crystal	symmetry	case	theory	remark	result
Hg3Zn5FeSe9	P31m	middle pair	DFT-PBEsol	doubtful	interaction energy of the pair (negative for attraction) 0.166 eV
In$_{7}$AsSb$_{6}$	Cm, No. 8	Cd$_{\mathrm{In}}$ (site 7 of 7), 1-in-21 replacement	PET-MAD-S 1.6 (machine-learned potential)	-	substitution energy 0.6 eV